Computed values

We ran LAK on FeNi [P4/mmm] (on the lattice of FePt) and found that its calculated band gap is 0.00 eV.

We ran PET-OMAD-S (machine-learned potential) on HfZrCN [Cm, monoclinic] (uniaxial [100] strain of -0.8%) and found that its energy relative to the unstrained cell is 0.807 meV/atom and its uniaxial stress, positive in tension is -2.690 GPa.

We ran Tersoff (force field) on Si3Ge5 [Pmm2] (-0.75% biaxial strain in the (100) plane) and found that its energy relative to the unstrained cell is 1.440 meV/atom and its mean in-plane stress, positive in tension is -1.446 GPa.

When In3GaAl2Sb6 [P3m1] is calculated with PET-OMAD-S (machine-learned potential), the lowest optical phonon at the zone centre (negative if imaginary) is 25.07 cm⁻¹.

When ordered Mg₀.₅Zn₀.₅O [P4̄m2, tetragonal] (under biaxial strain of +2.4% in the (100) plane, other dimensions fixed) is calculated with GW (G₀W₀@PBE), the calculated band gap is 3.29 eV. When Mg0.5Zn0.5O (alloy) is measured, the band gap is 4.5 eV (film).

When HfCoSi [F4̄3m, cubic] is calculated with revPBE, the density of states within about 0.2 eV of the Fermi level is 1.335 states/eV per atom, the mean Fermi velocity is 1.854 10⁵ m/s, the spin polarisation near the Fermi level is -27.96 % and the largest spin moment on one atom is 0.451 μB.

We ran WC on Ag3Zn [Pm-3m] and found that its calculated band gap is 0.00 eV.

We ran DFT-LDA on zinc-blende ZnS (biaxial ε∥ = +0.8%, (001) plane) and found that its calculated smallest direct gap is 2.042 eV. In the lab, unstrained ZnS (sphalerite, F-43m) shows a band gap of 3.6 eV (at Γ).

We ran DFT (PBEsol) on Ti₇C₃N₄ [I4mm, tetragonal] (at 4.5 GPa) and found that its density of states within about 0.4 eV of the Fermi level is 0.311 states/eV per atom.

When AuBiTe₂O₈ [P2, monoclinic] is calculated with DFT (PBEsol) (remark: doubtful), the energy of formation is -0.86 eV/atom.

We ran r²SCAN+rVV10 on Pb₃TiZr₂O₉ [Cmmm, orthorhombic] (at 3 GPa) (remark: doubtful) and found that its hole mass (harmonic mean over directions) is 0.494 m_e.

We ran PBE+U on In₂Mn₂Ga₂O₉ [Pbam, orthorhombic] and found that its largest spin moment on one atom is 3.120 μB.